Calculations on the bound Cl–vacancy pair, with the vacancy on the C site, in hexagonal tungsten carbide [P$\bar{6}$m2, no. 187] (Cl coordinated by 6 W and 8 C) with r²SCAN (remark: not checked against measurements; the small cell strains the interstitial, raising its energy) yield a ZPE-uncorrected E$_{bind}$(Cl_i–vacancy) with attraction taken as positive of 7.85 eV and a binding energy E$_b$ between the vacancy and the Cl interstitial (zero-point vibrations included, positive if binding is favourable) of 7.84 eV.
With r²SCAN, we obtain for the bound Cl–vacancy pair, with the vacancy on the Al site, in tetragonal niobium trialuminide [I4/mmm, no. 139] (minimum-energy Al position, Cl coordination: 4 Nb + 8 Al) (remark: not checked against measurements) a ZPE-uncorrected E$_{bind}$(Cl_i–vacancy) with attraction taken as positive of 4.57 eV and a binding energy E$_b$ between the vacancy and the Cl interstitial (zero-point vibrations included, positive if binding is favourable) of 4.59 eV.